* Li3Cr2TiS6 (space group C2/m): r2SCAN meta-GGA formation energy -1.39 eV per atom